Simulation summary

PET-OMat-S (machine-learned potential) predicts that the (100) surface of Ga2Al2P3Cl3 (C2) (15.4 Å film) has a surface formation energy of 0.39 J m⁻².
PW91 predicts that the (100) face of HInO$_2$ (Pmn2$_1$) (t$_{film}$ = 6.7 Å) (remark: doubtful: it includes the strain energy of another functional's geometry) has a surface formation energy of 1.13 J m⁻².
DFT (PBEsol) gives the (001) face of R-MnO$_2$ (t$_{film}$ = 4.6 Å) (remark: not the ground state) a surface formation energy of 0.72 J m⁻².
rSCAN gives the (110) face of gallium phosphide GaP (t$_{film}$ = 17.3 Å) (remark: doubtful: it includes the strain energy of another functional's geometry) a surface formation energy of 0.91 J m⁻². In experiments on the (110) surface of GaP (F-43m), the surface energy is 1.9 J/m² (zinc-blende, (110) face).
SevenNet-0 (machine-learned potential) predicts that the (11$\bar{2}$0) face of HgSnCO (R3m) (t$_{film}$ = 10.9 Å) has a surface formation energy of 0.61 J m⁻².
rVV10 gives the (100) face of B27 TiSi (t$_{film}$ = 16.1 Å) (remark: doubtful: it includes the strain energy of another functional's geometry) a surface formation energy of 2.54 J m⁻².
DFT (r2SCAN) gives the (100) face of hafnium tungsten oxide HfWO$_4$ (P$\bar{1}$) (t$_{film}$ = 5.0 Å) (remark: doubtful: it includes the strain energy of another functional's geometry) a surface formation energy of 2.01 J m⁻².
MEAM (force field) predicts that the (110) face of Rh (t$_{film}$ = 5.3 Å) has a surface formation energy of 2.92 J m⁻².
DFT-LDA gives the (10$\bar{1}$0) face of W-Mo compound WMo$_2$ (P$\bar{3}$m1) (t$_{film}$ = 7.6 Å) a surface formation energy of 3.58 J m⁻².
revPBE predicts that the (110) face of hafnon (HfSiO$_4$) (t$_{film}$ = 4.7 Å) (remark: doubtful: it includes the strain energy of another functional's geometry) has a surface formation energy of 1.10 J m⁻².
DFT (r2SCAN) gives the (11$\bar{2}$0) face of PbSnSSe (P3m1) (t$_{film}$ = 8.2 Å) (remark: doubtful: it includes the strain energy of another functional's geometry) a surface formation energy of 0.23 J m⁻².
DFT (PBEsol) gives the (110) face of γ-TaNO (t$_{film}$ = 3.7 Å) a surface formation energy of 0.89 J m⁻².
revPBE gives the (110) face of MoGeSi (I4mm) (t$_{film}$ = 9.3 Å) (remark: doubtful: it includes the strain energy of another functional's geometry) a surface formation energy of 1.79 J m⁻².
SevenNet-l3i5 (machine-learned potential) gives the (001) surface of rock-salt SnSb (Fm-3m) (15.2 Å film) a surface formation energy of 0.23 J m⁻².
MACE-MPA-0 (machine-learned potential) gives the (010) face of PtNiGeSi (Pmc2$_1$) (t$_{film}$ = 6.0 Å) a surface formation energy of 1.45 J m⁻².
SevenNet-l3i5 (machine-learned potential) predicts that the (11$\bar{2}$0) face of Pt-Cu compound PtCu$_2$ (P$\bar{3}$m1) (t$_{film}$ = 4.0 Å) has a surface formation energy of 1.98 J m⁻².
DFT (PBE) predicts that the (100) face of titanium nickel silicide TiNiSi$_2$ (Pmmn) (t$_{film}$ = 5.8 Å) (remark: doubtful: it includes the strain energy of another functional's geometry) has a surface formation energy of 1.21 J m⁻².
DFT (r2SCAN) gives the (11$\bar{2}$0) face of aluminum oxide Al$_2$O$_3$ (R$\bar{3}$) (t$_{film}$ = 9.6 Å) (remark: doubtful: it includes the strain energy of another functional's geometry) a surface formation energy of 1.99 J m⁻². Experiment gives Al2O3 (phase not stated) a mean surface energy of 0.905 J/m² (face).
DFT (PBE) gives the (100) face of iridium palladium nickel germanide IrPd$_2$NiGe$_2$ (P4/nmm) (t$_{film}$ = 3.7 Å) (remark: doubtful: it includes the strain energy of another functional's geometry) a surface formation energy of 1.36 J m⁻².
DFT (PBE) gives the (11$\bar{2}$0) face of h-ScN (P6$_3$/mmc) (t$_{film}$ = 9.2 Å) a surface formation energy of 1.40 J m⁻².
MACE-MPA-0+D3(BJ) (machine-learned potential) gives the (100) surface of MgGeO3 (C2/m) (6.2 Å film) a surface formation energy of 0.57 J m⁻².
DFT-LDA gives the (010) surface of TaW (Cmme) (9.2 Å film) (remark: doubtful: it includes the strain energy of another functional's geometry) a surface formation energy of 3.12 J m⁻².
PET-OMat-S (machine-learned potential) gives the (001) face of scandium gallium nitride Sc$_3$Ga$_2$N$_5$ (C2/m) (t$_{film}$ = 9.8 Å) a surface formation energy of 1.68 J m⁻².
WC predicts that the (010) face of indium aluminum arsenide In$_2$AlAs$_3$ (Imm2) (t$_{film}$ = 6.3 Å) (remark: doubtful: it includes the strain energy of another functional's geometry) has a surface formation energy of 0.63 J m⁻².
DFT (PBEsol) predicts that the (100) face of hafnium titanium oxide HfTiO$_4$ (Pmn2$_1$) (t$_{film}$ = 5.8 Å) has a surface formation energy of 0.41 J m⁻².
PBE+D4 predicts that the (11$\bar{2}$0) face of GaAlNP (P3m1) (t$_{film}$ = 3.5 Å) (remark: doubtful: it includes the strain energy of another functional's geometry) has a surface formation energy of 0.69 J m⁻².
DFT (r2SCAN) predicts that the (100) face of tetragonal LaOCl (t$_{film}$ = 8.3 Å) has a surface formation energy of 0.74 J m⁻².
DFT (r2SCAN) predicts that the (101) face of potassium iron arsenide KFe$_2$As$_2$ (I4/mmm) (t$_{film}$ = 7.1 Å) (remark: doubtful: it includes the strain energy of another functional's geometry) has a surface formation energy of 0.75 J m⁻².
MACE-MPA-0 (machine-learned potential) gives the (0001) face of α-quartz SiO$_2$ (P3$_2$21) (t$_{film}$ = 7.3 Å) a surface formation energy of 2.20 J m⁻². In the lab, SiO2 (quartz, P3121) shows a mean surface energy of 0.78 J/m² (powder).
DFT (PBEsol) gives the (100) face of W-Mo compound W$_2$Mo$_3$ (C2/m) (t$_{film}$ = 6.4 Å) a surface formation energy of 3.51 J m⁻².
DFT-LDA predicts that the (100) face of K-Zn-Bi compound KZnBi (P4/nmm) (t$_{film}$ = 11.8 Å) (remark: doubtful: it includes the strain energy of another functional's geometry) has a surface formation energy of 0.37 J m⁻².
PET-OMat-S (machine-learned potential) predicts that the (110) face of fcc NiH (t$_{film}$ = 6.5 Å) has a surface formation energy of 1.52 J m⁻².